Computed values

Task: estimate the DFT-LDA result for FeCo2Ga (Fm-3m) (-1.5% uniaxial strain along [111]).
Answer: density of states N(E) averaged over approximately E<sub>F</sub> ± 0.2 eV 0.368 states/eV per atom, average v<sub>F</sub> 4.905 10⁵ m/s, electron spin polarization in an energy window around E<sub>F</sub> 24.03 % and largest atomic spin magnetic moment 2.648 Bohr magnetons

Q: What does HSE06 hybrid DFT give for cubic AgLuZn<sub>2</sub> (Fm-3m, cubic)?
A: The density of states N(E) averaged over approximately E<sub>F</sub> ± 0.2 eV is 0.310 states/eV per atom and the average v<sub>F</sub> is 7.897 10⁵ m/s.

Q: What does r2SCAN+SOC give for Ir3Zn (P4/mmm)?
A: The density of states N(E) averaged over approximately E<sub>F</sub> ± 0.2 eV is 0.669 states/eV per atom.

Q: What does r2SCAN meta-GGA give for tetragonal calcium pernitride (I4/mmm, tetragonal)?
A: The density of states N(E) averaged over approximately E<sub>F</sub> ± 0.2 eV is 0.437 states/eV per atom, the average v<sub>F</sub> is 5.554 10⁵ m/s, the G<sub>VRH</sub> is 45.16 GPa, the Hill Young's modulus E<sub>H</sub> is 116.6 GPa, the C<sub>11</sub> is 128.7 GPa and the C<sub>12</sub> is 72.95 GPa.

Task: estimate the WC result for orthorhombic Al<sub>3</sub>NiRu<sub>2</sub> (Cmmm, orthorhombic) (on the lattice of Ru2PtAl3).
Answer: density of states N(E) averaged over approximately E<sub>F</sub> ± 0.2 eV 0.282 states/eV per atom

Task: estimate the OFR2 result for orthorhombic B<sub>4</sub>InSb<sub>5</sub> (Imm2, orthorhombic).
Answer: density of states N(E) averaged over approximately E<sub>F</sub> ± 0.2 eV 0.080 states/eV per atom

Task: estimate the r2SCAN+rVV10 result for TiNi2 (Cmcm) (+2% uniaxial strain along [010]) (remark: doubtful: the average over energy may be far from the value at the Fermi level itself, and can even change the other way).
Answer: density of states N(E) averaged over approximately E<sub>F</sub> ± 0.2 eV 0.846 states/eV per atom

Task: estimate the DFT-LDA result for RuRh2 (Immm).
Answer: density of states N(E) averaged over approximately E<sub>F</sub> ± 0.2 eV 0.956 states/eV per atom and average v<sub>F</sub> 4.956 10⁵ m/s

Task: estimate the HISS result for tetragonal Pt<sub>2</sub>ScSrZn (I-4m2, tetragonal).
Answer: density of states N(E) averaged over approximately E<sub>F</sub> ± 0.2 eV 0.431 states/eV per atom

Q: What does WC give for orthorhombic MnNbTa (Imma, orthorhombic)?
A: The density of states N(E) averaged over approximately E<sub>F</sub> ± 0.2 eV is 0.892 states/eV per atom, the electron spin polarization in an energy window around E<sub>F</sub> is 30.50 % and the largest atomic spin magnetic moment is 1.120 Bohr magnetons.

Q: What does r2SCAN meta-GGA give for trigonal MoNbSe<sub>2</sub>Te<sub>2</sub> (P3m1, trigonal)?
A: The density of states N(E) averaged over approximately E<sub>F</sub> ± 0.2 eV is 0.523 states/eV per atom and the largest atomic spin magnetic moment is 0.000 Bohr magnetons.

Task: estimate the r2SCAN meta-GGA result for YPd2ZnGa2 (P-3m1).
Answer: density of states N(E) averaged over approximately E<sub>F</sub> ± 0.2 eV 0.393 states/eV per atom, directionally averaged bare plasma frequency 5.495 eV, intraband plasma frequency ω<sub>p</sub> (E ∥ ab) 5.996 eV, intraband plasma frequency ω<sub>p</sub> (E ∥ c) 4.320 eV, bulk resistivity × MFP, directional mean 12.34 10⁻¹⁶ Ω m² and basal-plane resistivity scaling figure of merit (ρ<sub>0λ</sub>) 10.57 10⁻¹⁶ Ω m²

Q: What does DFT (PBEsol) give for monoclinic Al<sub>2</sub>AsIn<sub>2</sub>N<sub>3</sub> (Pm, monoclinic) (-2% biaxial strain in the (001) plane)?
A: The density of states N(E) averaged over approximately E<sub>F</sub> ± 0.2 eV is 0.136 states/eV per atom, the elastic strain energy is 8.373 meV/atom and the average in-plane stress (σ<sub>xx</sub> + σ<sub>yy</sub>)/2 (tensile > 0) is -4.364 GPa.

Q: What does DFT (PBEsol) give for In2GaAs2Sb (P-3m1) (+1.12% shear strain between [0001] and [1-100])?
A: The density of states N(E) averaged over approximately E<sub>F</sub> ± 0.2 eV is 0.472 states/eV per atom, the elastic strain energy is 0.268 meV/atom and the shearing stress is 0.381 GPa.

Task: estimate the MGGAC result for SnHg3Se2Te2 (Fmm2) (on the lattice of SnPb3Se2Te2).
Answer: density of states N(E) averaged over approximately E<sub>F</sub> ± 0.2 eV 0.220 states/eV per atom

Q: What does r2SCAN+rVV10 give for rhombohedral Al<sub>4</sub>Ir (R-3m, rhombohedral)?
A: The density of states N(E) averaged over approximately E<sub>F</sub> ± 0.2 eV is 0.387 states/eV per atom.

Q: What does DFT (PBEsol) give for tetragonal Al<sub>2</sub>LaSc (P4/mmm, tetragonal)?
A: The density of states N(E) averaged over approximately E<sub>F</sub> ± 0.2 eV is 0.536 states/eV per atom, the average v<sub>F</sub> is 3.875 10⁵ m/s, the G<sub>VRH</sub> is 37.36 GPa, the Hill Young's modulus E<sub>H</sub> is 94.10 GPa, the C<sub>11</sub> is 79.44 GPa and the C<sub>12</sub> is 57.70 GPa.

Task: estimate the LDA (VWN) result for Sr2PtPd3 (R-3m).
Answer: density of states N(E) averaged over approximately E<sub>F</sub> ± 0.2 eV 0.561 states/eV per atom

Q: What does rev-vdW-DF2 give for orthorhombic Co<sub>3</sub>NiRh<sub>2</sub>Ti<sub>2</sub> (Fmmm, orthorhombic) (+2.4% uniaxial strain along [001], other dimensions held)?
A: The density of states N(E) averaged over approximately E<sub>F</sub> ± 0.2 eV is 1.198 states/eV per atom.

Task: estimate the r2SCAN meta-GGA result for NbPt3 (Pm-3m) (on the lattice of NbRh3).
Answer: density of states N(E) averaged over approximately E<sub>F</sub> ± 0.2 eV 1.168 states/eV per atom and average v<sub>F</sub> 2.877 10⁵ m/s

Q: What does r2SCAN+rVV10 give for stannite-type copper manganese tin selenide (+2% biaxial strain in the (001) plane)?
A: The density of states N(E) averaged over approximately E<sub>F</sub> ± 0.2 eV is 0.043 states/eV per atom, the electron spin polarization in an energy window around E<sub>F</sub> is 57.20 % and the largest atomic spin magnetic moment is 4.421 Bohr magnetons.

Q: What does DFT-LDA give for hcp Ca (P63/mmc) (remark: doubtful)?
A: The density of states N(E) averaged over approximately E<sub>F</sub> ± 0.2 eV is 1.269 states/eV per atom.

Task: estimate the SOGGA11 result for tetragonal Mg<sub>3</sub>RuSc<sub>4</sub> (P4/mmm, tetragonal).
Answer: density of states N(E) averaged over approximately E<sub>F</sub> ± 0.2 eV 0.796 states/eV per atom

Q: What does HSE06 hybrid DFT give for tetragonal HfN<sub>4</sub>TaTi<sub>2</sub> (I4/mmm, tetragonal) (on the lattice of HfZrTi2N4)?
A: The density of states N(E) averaged over approximately E<sub>F</sub> ± 0.2 eV is 0.364 states/eV per atom.

Task: estimate the DFT (PBEsol) result for trigonal Ga<sub>2</sub>LaPt<sub>2</sub>Sc (P-3m1, trigonal).
Answer: density of states N(E) averaged over approximately E<sub>F</sub> ± 0.2 eV 0.591 states/eV per atom, G<sub>VRH</sub> 31.66 GPa, Hill Young's modulus E<sub>H</sub> 86.80 GPa, C<sub>11</sub> 213.2 GPa, C<sub>12</sub> 120.1 GPa and C<sub>13</sub> 68.48 GPa

Q: What does DFT (PBEsol) give for V2AlC MAX phase (P63/mmc) (-0.5% biaxial strain in the (10-10) plane)?
A: The density of states N(E) averaged over approximately E<sub>F</sub> ± 0.2 eV is 0.545 states/eV per atom, the elastic strain energy is 0.768 meV/atom and the average in-plane stress (σ<sub>xx</sub> + σ<sub>yy</sub>)/2 (tensile > 0) is -2.062 GPa.

Q: What does LDA (VWN) give for orthorhombic scandium digermanide (Cmcm, orthorhombic) (+1.2% uniaxial strain along [001])?
A: The density of states N(E) averaged over approximately E<sub>F</sub> ± 0.2 eV is 0.413 states/eV per atom.

Task: estimate the HISS result for tetragonal CuGaLa<sub>2</sub>Sb (P4/mmm, tetragonal).
Answer: density of states N(E) averaged over approximately E<sub>F</sub> ± 0.2 eV 0.486 states/eV per atom

Task: estimate the r2SCAN meta-GGA result for tetragonal AgCd<sub>2</sub>Fe (P4/mmm, tetragonal) (+3% biaxial strain in the (001) plane).
Answer: density of states N(E) averaged over approximately E<sub>F</sub> ± 0.2 eV 0.458 states/eV per atom, average v<sub>F</sub> 6.538 10⁵ m/s, electron spin polarization in an energy window around E<sub>F</sub> -39.60 %, largest atomic spin magnetic moment 3.053 Bohr magnetons, elastic strain energy 3.675 meV/atom and average in-plane stress (σ<sub>xx</sub> + σ<sub>yy</sub>)/2 (tensile > 0) 1.541 GPa

Task: estimate the DFT (PBEsol) result for rhombohedral ordered Sn<sub>0.125</sub>Ge<sub>0.125</sub>Si<sub>0.75</sub> (R3, rhombohedral).
Answer: density of states N(E) averaged over approximately E<sub>F</sub> ± 0.2 eV 0.178 states/eV per atom

Task: estimate the DFT-LDA result for PdSe2F (C2221) (+1% uniaxial strain along [100]).
Answer: density of states N(E) averaged over approximately E<sub>F</sub> ± 0.2 eV 0.530 states/eV per atom

Task: estimate the DFT-LDA result for Ti2Rh4SiGe (Cmmm) (-0.75% biaxial strain in the (001) plane).
Answer: density of states N(E) averaged over approximately E<sub>F</sub> ± 0.2 eV 0.509 states/eV per atom